At the PBEsol level, RuPtRh2Ni2 (C2/m) shows a mean distance from Rh to its 12 nearest neighbours of 2.629 Å and a mean distance from Pt to its 12 nearest neighbours of 2.631 Å.